Formula	Case	Method	Remark	Separation of the germanium atom from its closest neighbor [angstrom]
amorphous La2O3 with one added Ge atom	charge +3, mean over cells' lowest sites	r2SCAN meta-GGA	this method missed its lab check; a learned potential made the glass; an electronic state is unsure	1.77